{"formula": "wurtzite AlN", "sg": "P63mc, hexagonal", "case": "pair made of a beryllium substitutional on aluminum and a magnesium substitutional on aluminum (Be_Al–Mg_Al), charge 0, spin 1, about C1 symmetry, nucleus: N with 1 Be at 1.70 Å, 2 Al at 1.92 to 1.95 Å and 1 Mg at 2.21 Å, 3.22 Å from the atom with the most spin", "xc": "r2SCAN on HSE06 geometries", "remark": "in a test radical the isotropic part was over 25% off the all-electron value", "isotropic hyperfine parameter A_iso of ¹⁴N [MHz]": 19.8, "¹⁴N anisotropic hyperfine constant b (A∥ = a + 2b) [MHz]": 15.4}
{"formula": "SiH2I adsorbed on Si-terminated IrSi(011) (axes b < a < c) precovered with 7.6 Si per nm²", "case": "1.57 nm² cell", "xc": "rev-vdW-DF2", "minimum Si-Si bond length between adsorbate and surface [Å]": 2.33, "Si-H bond length of the adsorbed species [Å]": 1.49, "Si-I bond length of the adsorbed species [Å]": 2.51}